Computed values

Mg<sub>2</sub>C<sub>3</sub> (dimagnesium tricarbide) (space group C2/m, No. 12) by DFT-PBEsol (remark: without LO-TO splitting) → highest phonon wavenumber at q = 0 (without LO–TO splitting) 1718 cm^-1
ZrNbAs (space group I4/mmm, No. 139), (001) in-plane biaxial strain of -0.8% by DFT-r2SCAN (remark: without LO-TO splitting) → highest phonon wavenumber at q = 0 (without LO–TO splitting) 286 cm^-1